Computed values

C2 Cr2 N3 V3 (space group R3m) by DFT (PBEsol) -> net moment 0.37 μB per atom
Fe1 Hf1 Ni6 (space group P4/mmm), +1% [001] uniaxial strain by r2SCAN meta-GGA -> net moment 0.65 μB per atom
CoC4N2H4Cl2 (space group Cmmm) by HSE06 hybrid DFT -> net moment 0.08 μB per atom
Pd3Ni2 (space group C2/c), spins alternating (001) planes by HSE06 hybrid DFT -> net moment 0.00 μB per atom
CrFe3Te4 (space group P-43m) by DFT (PBEsol) -> net moment 0.93 μB per atom
Mg2 Mn1 N3 (space group P-1), -1% [001] uniaxial strain by r2SCAN meta-GGA -> net moment 0.00 μB per atom
Al5MoRh4 (space group P4/mmm), on the lattice of Ti5MoRh4 by SCAN -> net moment 0.13 μB per atom
Mn1 Ni1 Rh1 Ta1 (space group I-4m2), +0.75% [001] uniaxial strain by HSE06 hybrid DFT (remark: doubtful: it relaxed to a cell whose proportions differ from the given one's by over 8%) -> net moment 0.00 μB per atom
Co5 Mg1 V4 (space group P4/mmm) by DFT (PBEsol) -> net moment 0.64 μB per atom
Ca2 Fe1 Hf1 O6 (space group Fm-3m) by WC -> net moment 0.20 μB per atom
Ag8 Ti1 (space group I4/mmm) by HSE06 hybrid DFT (remark: doubtful: the cell isn't fully relaxed) -> net moment 0.24 μB per atom
NaAgMnTe2 (space group Cm) by DFT-LDA -> net moment 0.00 μB per atom